dissociation of AlH3(CO)⁻ into AlH2(CO)⁻ and H in the gas phase | ωB97M-V//ωB97X-D3(BJ) (remark: not checked against measurements) | dissociation energy at 0 K: 2.97 eV
gas-phase dissociation Sn(OAc)2⁺ → Sn(OAc) + OAc⁺ (rearranged) | ωB97M-V//ωB97X-D3(BJ) (remark: not checked against measurements) | dissociation energy at 0 K: 3.14 eV
dissociation of MnO2⁻ into MnO and O⁻ in the gas phase | ωB97M-V//ωB97X-D3(BJ) (remark: not checked against measurements; unsure, as CCSD(T) disagrees) | dissociation energy at 0 K: 4.93 eV
gas-phase dissociation ZrMe⁻ → Zr⁻ + CH3 | ωB97M-V//ωB97X-D3(BJ) (remark: not checked against measurements; an atom's spin-orbit lowering may be too small) | dissociation energy at 0 K: 2.93 eV
gas-phase dissociation RuEt(CO)⁺ (rearranged) → Ru(CO) + C2H5⁺ | ωB97M-V//ωB97X-D3(BJ) (remark: not checked against measurements; a ground state's spin is unsure) | dissociation energy at 0 K: 3.47 eV
dissociation of gaseous TaHCl4⁺ into TaCl4 and H⁺ | ωB97M-V//ωB97X-D3(BJ) (remark: not checked against measurements) | dissociation energy at 0 K: 6.16 eV
dissociation of PdOBr⁻ into PdBr and O⁻ in the gas phase | ωB97M-V//ωB97X-D3(BJ) (remark: not checked against measurements; unsure, as CCSD(T) disagrees) | dissociation energy at 0 K: 4.04 eV
dissociation of IrHF2⁻ into IrF2⁻ and H in the gas phase | ωB97M-V//ωB97X-D3(BJ) (remark: not checked against measurements) | dissociation energy at 0 K: 2.55 eV